First-principles data

C18H24CdN10O6 [#2] / r2SCAN+rVV10 / E_f -0.17 eV atom⁻¹
SrAg6Ga2 [P4/mmm] / r2SCAN meta-GGA / E_f -0.17 eV atom⁻¹
LaHf2Zn9 [#166] / r2SCAN meta-GGA / E_f -0.31 eV atom⁻¹
LaNi3Cu2 [#191] / r2SCAN meta-GGA / E_f -0.22 eV atom⁻¹; vs lab value: formation enthalpy -128.3 kJ/mol (298 K)